BaMg2Ag4Ge2 (P4/mmm, No. 123) / DFT-PBEsol / density: 6.95 g/cm³ / states at Fermi level: 0.30 per eV per atom